Calculated properties

With DFT-r2SCAN, we obtain for RuIr3BeSi2 in Pnma a hardening of the highest Raman-active phonon for 1% linear compression of 24.9 cm^-1.